Calculations on the gas-phase dissociation Se(OEt)2 → Se(OEt) + OEt with PBE0-D3(BJ)//ωB97X-D3(BJ) (remark: not checked against measurements; a structure keeps a stray imaginary mode) yield a bond dissociation energy at 0 K of 2.25 eV.
Calculations on the gas-phase dissociation NbMe3 → NbMe2 + CH3 with PBE0-D3(BJ)//ωB97X-D3(BJ) (remark: not checked against measurements) yield a bond dissociation energy at 0 K of 2.72 eV.
With ωB97M-V//ωB97X-D3(BJ), we obtain for the Co(CO)$_2$(NH$_3$) + NO dissociation channel of the isolated Co(CO)$_2$(NO)(NH$_3$) molecule (remark: not checked against measurements; spin-contaminated) a bond dissociation energy at 0 K of 1.78 eV.
Calculations on the dissociation of SiHFI into SiFI and H in the gas phase with B2GP-PLYP-D3(BJ)//ωB97X-D3(BJ) (remark: not checked against measurements) yield a bond dissociation energy at 0 K of 1.94 eV.
Calculations on the VCl$_3$ + SiH$_3$ dissociation channel of the isolated V(SiH$_3$)Cl$_3$ molecule with r²SCAN-D4//ωB97X-D3(BJ) (remark: not checked against measurements) yield a bond dissociation energy at 0 K of 1.50 eV.
Calculations on the gas-phase dissociation CuCl(SMe2) → Cu(SMe2) + Cl with CCSD(T)//ωB97X-D3(BJ) (remark: not checked against measurements) yield a bond dissociation energy at 0 K of 5.08 eV.
Calculations on the TaCl$_2$ + OH dissociation channel of the isolated TaCl$_2$(OH) molecule with PBE0-D3(BJ)//ωB97X-D3(BJ) (remark: not checked against measurements; a ground state's spin is unsure) yield a bond dissociation energy at 0 K of 5.25 eV.
With PBE0-D3(BJ)//ωB97X-D3(BJ), we obtain for the gas-phase dissociation SnF4(NHMe2) → SnF4 + HNMe2 (remark: not checked against measurements) a bond dissociation energy at 0 K of 1.41 eV.
With CCSD(T)//ωB97X-D3(BJ), we obtain for the dissociation of BCl(NH$_2$) into B(NH$_2$) and Cl in the gas phase (remark: not checked against measurements) a bond dissociation energy at 0 K of 3.60 eV.
With ωB97M-V//ωB97X-D3(BJ), we obtain for the gas-phase dissociation SiI3 → SiI2 + I (remark: not checked against measurements) a bond dissociation energy at 0 K of 1.38 eV.
Calculations on the dissociation of InF(NH$_2$) into In(NH$_2$) and F in the gas phase with r²SCAN-D4//ωB97X-D3(BJ) (remark: not checked against measurements) yield a bond dissociation energy at 0 K of 3.34 eV.
Calculations on the gas-phase dissociation AlMeCl2 → AlCl2 + CH3 with CCSD(T)//ωB97X-D3(BJ) (remark: not checked against measurements) yield a bond dissociation energy at 0 K of 3.58 eV.